First-principles data

With DFT (r2SCAN), we obtain for NbAgIn2 in P4/mmm an In-site Vzz of 15.3 ×10²¹ V/m², an EFG asymmetry parameter η at the In site of 0.32, an absolute value of the nuclear quadrupole coupling constant of indium of 285 MHz and a highest-frequency In NQR line of 47.1 MHz. With r²SCAN+rVV10, we obtain for NiTiTe2 in Pmna a Ni-site Vzz of -1.45 ×10²¹ V/m², an EFG asymmetry parameter η at the Ni site of 0.82, an absolute value of the nuclear quadrupole coupling constant of nickel of 5.69 MHz, a highest-frequency Ni NQR line of 3.15 MHz, a Ti-site Vzz of 4.00 ×10²¹ V/m² and an EFG asymmetry parameter η at the Ti site of 0.23. Calculations on ScMg3Zn8 in P3m1 with DFT (r2SCAN) yield a Sc-site Vzz of -0.62 ×10²¹ V/m², an EFG asymmetry parameter η at the Sc site of 0.00, an absolute value of the nuclear quadrupole coupling constant of scandium of 3.27 MHz and a highest-frequency Sc NQR line of 0.701 MHz. With DFT (r2SCAN), we obtain for LaIrC in P4_2/mmc a La-site Vzz of -7.58 ×10²¹ V/m², an EFG asymmetry parameter η at the La site of 0.00, an absolute value of the nuclear quadrupole coupling constant of lanthanum of 37.8 MHz, a highest-frequency La NQR line of 8.09 MHz, a C-site Vzz of -4.46 ×10²¹ V/m² and an EFG asymmetry parameter η at the C site of 0.01.